At the DFT (PBEsol) level, the band of the Si-O stretch of OH bonded to Ga and Si (one mode per cell) at the reacting site before the step Ga-O-H* + HfCl4 → Ga-O-HfCl3* + HCl (earlier: GaMe3 binds at O-H and loses Me as CH4, then H2O replaces the grafted group's Me with OH, releasing CH4 (twice)) on OH-terminated α-cristobalite SiO2(101) with 4.9 single Si-OH groups per nm² (slab model with a cell area of 1.6 nm²) (remark: such values missed their lab check in r2SCAN+rVV10; another conformer than in r2SCAN+rVV10) shows a band position (harmonic approximation) of 807 1/cm.